Calculations on NbPd (P2/m) with BEEF-vdW yield a spectral reflectance at 589 nm of 62.68 %, a refractive index n (λ = 589 nm) of 2.699, a k (589 nm) of 3.905, a refractive index n (λ = 193 nm) of 1.072 and a k (193 nm) of 2.530.

Calculations on Fe9CoPt2 (C2/m) (+3% biaxial strain in the (001) plane) with SevenNet-l3i5 (machine-learned potential) yield an elastic strain energy of 17.53 meV atom⁻¹ and an average in-plane stress (tensile positive) of 6.981 GPa.

With DFT (r2SCAN), we obtain for Ba2SrIn2As4 (C2/m) (+0.8% biaxial strain in the (001) plane) an elastic strain energy of 0.921 meV atom⁻¹ and an average in-plane stress (tensile positive) of 0.663 GPa.

Calculations on Ba3TaS6 (C2/m) with DFT (LDA) yield a formation energy from the elements of -1.76 eV/atom.

Calculations on MgZrPd2 (P4/mmm) with hybrid DFT (HSE06) yield an average DOS within approximately ±0.2 eV of the Fermi level of 0.455 states/eV per atom, a mean magnitude of the group velocity on the Fermi surface of 6.165 10⁵ m/s and a total-energy difference E − E_Fm-3m of 27.62 meV atom⁻¹.

With hybrid DFT (HSE06), we obtain for Cd2Be3Te5 (I-4m2) a calculated energy band gap of 2.52 eV.

Calculations on C16H8Br2P2O2 (P2_1/c) with r2SCAN+rVV10 (remark: doubtful: the cells may differ in a second way, such as a distortion that only some of them made, so their differences needn't come from the stated change) yield a calculated energy band gap of 0.92 eV.

With DFT (PBEsol), we obtain for Ca2C (Fm-3m) a K0 of 57 GPa.

Calculations on Cd2Zn2Hg2S3Se3 (P1) (P1 order with 56% unlike pairs) with Stillinger-Weber (force field) yield an energy per atom referenced to the Cm atomic arrangement of -0.214 meV atom⁻¹.

Calculations on Ir3Co (Imm2) (spins parallel) with DFT (r2SCAN) yield an average DOS within approximately ±0.4 eV of the Fermi level of 0.819 states/eV per atom, a spin polarization near the Fermi level of -22.38 % and a largest single-site spin moment (m_max) of 2.237 Bohr magnetons.

With hybrid DFT (HSE06), we obtain for VCrGaC (P3m1) (P3m1 order with 33% unlike pairs) (remark: doubtful: it includes the strain energy of another functional's geometry) a formation energy from the elements of -0.11 eV/atom.

With MACE-MPA-0 (machine-learned potential), we obtain for Cd2InSn (P2_1/m) an elastic Debye temperature θD of 96.91 K.

With SevenNet-0 (machine-learned potential), we obtain for Cr2WCo5 (Cmmm) a volume of 11.5 Å³ per atom.

Calculations on Cs2HgPo2 (C2/m) with mTASK yield a reciprocal of the direction-averaged inverse hole effective mass of 0.663 mₑ.

Calculations on RuYF6 (R-3m) with SevenNet-0 (machine-learned potential) yield a formation energy from the elements of -2.57 eV/atom.

Calculations on NbWRu2Rh2 (Imm2) with DFT (r2SCAN) yield a formation energy from the elements of 0.12 eV/atom.

Calculations on CrMo3 (Fm-3m) (at 5 GPa) with vdW-DF2 yield a K0 of 243 GPa.

With r2SCAN+D3(BJ), we obtain for C6H14AuN4O12 (P-1) a density ρ of 2.629 g/cc, a mean nearest-neighbour distance of 1.118 Å, a cell parameter a of 5.211 Å, a unit-cell parameter b of 6.710 Å, a c-axis length of 10.40 Å and an average Au-site bond length (4 nearest neighbors) of 2.169 Å.

Calculations on BaScRhO6 (P312) with DFT (PBEsol) yield a formation energy from the elements of -1.75 eV/atom.

With DFT (PBEsol), we obtain for In2SnS (Pmm2) an energy per atom referenced to the I-42d atomic arrangement of 53.03 meV atom⁻¹.

Calculations on MnCo2Tl3 (P4/mmm) with DFT (PBEsol) yield an elastic tensor component C13 of 80.17 GPa, an elastic tensor component C33 of 116.0 GPa, an elastic tensor component C44 of 38.33 GPa, a largest single-site spin moment (m_max) of 3.487 Bohr magnetons, a Poisson's ratio from the Hill-averaged bulk and shear moduli of 0.350 and a longitudinal wave velocity of the polycrystalline aggregate of 3.195 km/s.

Calculations on C6H12N2S4Sn (C2/c) with DFT (LDA) (remark: doubtful: it relaxed to a cell whose proportions differ from the given one's by over 8%) yield an electron effective mass of 1.65 mₑ.

With DFT (r2SCAN), we obtain for Mo3CoNi2Si3 (P3m1) (remark: doubtful) an average DOS within approximately ±0.2 eV of the Fermi level of 0.619 states/eV per atom.

With DFT (r2SCAN), we obtain for NaLa2TaO6 (P2_1/c) (+4.5% shear strain between [010] and [001]) an elastic strain energy of 5.881 meV atom⁻¹ and a shearing stress (τ) of 3.019 GPa.

With HSE06+D3(BJ), we obtain for C3H9ISn (P21/m) (at 4.5 GPa) (remark: doubtful: the cell isn't fully relaxed; without LO-TO splitting) a highest-frequency Γ mode without LO–TO splitting of 3246 cm-1.

Calculations on La2TbAg (Imm2) with HSE03 (remark: not the ground state) yield a calculated energy band gap of 0.00 eV.

With HSE06+D3(BJ), we obtain for MoF6 (P-31m) a calculated energy band gap of 5.78 eV.

Calculations on MnV2B4 (Immm) (on the lattice of MnFe2B4) with hybrid DFT (HSE06) yield a magnetization M of 0.36 Bohr magnetons per atom.

Calculations on ZrNb3N4 (Pm-3m) with PET-MAD-S 1.6 (machine-learned potential) yield a formation energy from the elements of -1.32 eV/atom.

With DFT (LDA), we obtain for Pd2AuCoSn4 (P-3m1) an average DOS within approximately ±0.2 eV of the Fermi level of 0.593 states/eV per atom.

Calculations on ordered Mg0.25Hg0.75S (P-43m) with MACE-MPA-0 (machine-learned potential) (remark: without LO-TO splitting) yield a highest-frequency Γ mode without LO–TO splitting of 296 cm-1.

With hybrid DFT (HSE06), we obtain for KYFeCl6 (P312) a magnetization M of 0.44 Bohr magnetons per atom.